DFT results

DFT (LDA) gives IrS2 (space group Pa-3) a density of states within about 0.4 eV of the Fermi level of 0.666 states/eV per atom, a shear modulus (Hill average) of 100.3 GPa, a Young's modulus (Hill average) of 257.5 GPa, an elastic constant C11 of 344.1 GPa, an elastic constant C12 of 125.1 GPa and an elastic constant C44 of 94.64 GPa. TM gives SnHg₂Zn₃Se₆ (space group C2) a density of states within about 0.4 eV of the Fermi level of 0.152 states/eV per atom. DFT-PBEsol predicts that RhAg₇ (space group Fm3̄m) has a density of states within about 0.4 eV of the Fermi level of 0.460 states/eV per atom, a shear modulus (Hill average) of 36.77 GPa, a Young's modulus (Hill average) of 101.1 GPa, a highest zone-centre vibration of the computed cell of 194.1 cm⁻¹, a Poisson's ratio (Hill average) of 0.374 and a longitudinal speed of sound in a polycrystal of 4.081 km/s. rev-vdW-DF2 gives TiMo₃Se₅Te₃ (space group Cm) a density of states within about 0.4 eV of the Fermi level of 0.392 states/eV per atom. vdW-DF-C09 gives In₈Ge₃ (space group C2/m) (under biaxial strain of +1.2% in the (001) plane) (remark: doubtful) a density of states within about 0.4 eV of the Fermi level of 0.441 states/eV per atom. DFT-r2SCAN predicts that Ta₂RhNi₈ (space group C2/m) has a density of states within about 0.4 eV of the Fermi level of 0.992 states/eV per atom. DFT-HSE06 gives MoPdS₄ (space group P2₁/c) a density of states within about 0.4 eV of the Fermi level of 0.376 states/eV per atom. rev-vdW-DF2+U gives FeMoSe₄Cl (space group P4/nmm) a density of states within about 0.4 eV of the Fermi level of 0.454 states/eV per atom, a spin polarisation near the Fermi level of -30.42 % and a largest spin moment on one atom of 3.748 μB. DFT-r2SCAN predicts that Pt₇Co₄ (space group P1̄) (remark: doubtful: the average over energy may be far from the value at the Fermi level itself, and can even change the other way) has a density of states within about 0.4 eV of the Fermi level of 0.824 states/eV per atom. DFT-HSE06 predicts that Zr₄In₂AlGa (space group Cmmm) (ε_biax = +2% in the (001) plane, all other strains zero) has a density of states within about 0.4 eV of the Fermi level of 0.523 states/eV per atom, an energy relative to the unstrained cell of 12.29 meV/atom and a mean in-plane stress, positive in tension of 4.651 GPa. BEEF-vdW gives Ta₂MnPt₉ (space group P4/mmm) (lattice parameters set to Zr₂MnPt₉ values) a density of states within about 0.4 eV of the Fermi level of 0.456 states/eV per atom, a spin polarisation near the Fermi level of -1.85 % and a largest spin moment on one atom of 4.194 μB. mBEEF gives Ti₅CrMn₆ (space group Immm) (under 10 GPa) a density of states within about 0.4 eV of the Fermi level of 0.897 states/eV per atom. OFR2 predicts that HfTiZr2Se2Te6 (space group P1) has a density of states within about 0.4 eV of the Fermi level of 0.303 states/eV per atom. DFT-HSE06 predicts that Co6Sn5Al (space group Cmmm) has a density of states within about 0.4 eV of the Fermi level of 0.185 states/eV per atom, a spin polarisation near the Fermi level of 12.37 % and a largest spin moment on one atom of 1.195 μB. MS1 predicts that GaSb (space group Pa-3) (+1.6% biaxial strain in the (111) plane, other dimensions held) has a density of states within about 0.4 eV of the Fermi level of 0.180 states/eV per atom. mTASK predicts that LiRuO₃ (space group R3c) has a density of states within about 0.4 eV of the Fermi level of 0.563 states/eV per atom. WC predicts that Tl-2212 (Ba₂CaCu₂Tl₂O₈) (+2.4% strain along the [100] axis, no transverse cell relaxation) has a density of states within about 0.4 eV of the Fermi level of 0.161 states/eV per atom. DFT-PBEsol gives CaCoRuGe₂ (space group C2) (remark: doubtful: the average over energy may be far from the value at the Fermi level itself, and can even change the other way) a density of states within about 0.4 eV of the Fermi level of 0.593 states/eV per atom. DFT-r2SCAN gives Sr₄In₃AuN₄ (space group I4mm) (under biaxial strain of +1.5% in the (001) plane) a density of states within about 0.4 eV of the Fermi level of 0.352 states/eV per atom, an energy relative to the unstrained cell of 3.139 meV/atom and a mean in-plane stress, positive in tension of 1.772 GPa. TASK predicts that CoPt₆Ni₅ (space group Cmmm) has a density of states within about 0.4 eV of the Fermi level of 1.011 states/eV per atom, a spin polarisation near the Fermi level of -69.02 % and a largest spin moment on one atom of 2.325 μB. DFT (LDA) predicts that SnPt₃Te₈ (space group P3̄m1) (under biaxial strain of +1% in the (0001) plane) has a density of states within about 0.4 eV of the Fermi level of 0.405 states/eV per atom. DFT-r2SCAN gives Ba₂LuWO₆ (space group I4/mmm) a density of states within about 0.4 eV of the Fermi level of 0.325 states/eV per atom. DFT-r2SCAN gives Hf2Nb2WC5 (space group R3m) (R3m order with 10% unlike pairs) a density of states within about 0.4 eV of the Fermi level of 0.293 states/eV per atom and an energy relative to the R3m order with 20% unlike pairs of 21.45 meV/atom. DFT-r2SCAN gives LiMgPdSn (space group F4̄3m) a density of states within about 0.4 eV of the Fermi level of 0.287 states/eV per atom.